| compound | symmetry | case | method | result |
|---|---|---|---|---|
| Bi8Te9 (bismuth telluride) | R-3m | - | r²SCAN+rVV10 | density ρ 7.88 g/cm3; decomposition energy (negative if stable) 1 meV atom⁻¹; cohesive energy (E_coh) 2.76 eV atom⁻¹; total density of states (TDOS) at E_F 0.01 per eV per atom |
| Ag2TiO3 (silver titanium oxide) | P-1 | - | r²SCAN+U | incompressibility 98 GPa |
| MgCd3Sb8 (magnesium cadmium antimonide) | C222 | - | r²SCAN+rVV10 | heat of formation -0.08 eV atom⁻¹ |
| SrY2Te8Se2 | P-4m2 | - | vdW-DF3-opt2 | net magnetic moment μ 0.00 μB/atom |
| MgNi2Ge | Fm-3m | spin-orbit: if heavy | phonons alone in r²SCAN, at 300 K | phonon-limited electrical resistivity at 300 K 14.82 μΩ·cm; electron λ_mfp (300 K, r2SCAN, any SOC correction applied) 7.4 nm |
| MgZnGe2P4 | I-4 | - | r²SCAN+rVV10 | modulus of elasticity in shear 43 GPa; Young modulus 109 GPa |
| Mg3BiN (magnesium bismuth nitride) | P63/mmc | - | r2SCAN meta-GGA | density ρ 5.72 g/cm3; decomposition energy (negative if stable) -12 meV atom⁻¹; cohesive energy (E_coh) 3.08 eV atom⁻¹ |
| La5Pb3Ge | P63/mcm | - | r2SCAN meta-GGA | calculated bandgap 0.00 eV |